- bare Si(100), with buckled dimers (p(2×2)), one impact of a neutral 25 eV H atom, incident along the normal, on a line that passes 1.79 Å from Si at the top and 0.84 Å from Si 1.4 Å below the top, slab at 0 K, depths below the host's highest atom, negative above it: r²SCAN molecular dynamics (remark: the pseudopotentials make the closest collision's repulsion too low; one trajectory, not a mean) projectile nearest-neighbour distance after 0.1 fs 3.08 angstrom, projectile nearest-neighbour distance after 1 fs 2.59 angstrom, projectile nearest-neighbour distance after 1.9 fs 2.17 angstrom, projectile nearest-neighbour distance after 2.8 fs 1.86 angstrom, projectile nearest-neighbour distance after 3.7 fs 1.66 angstrom, projectile nearest-neighbour distance after 4.6 fs 1.17 angstrom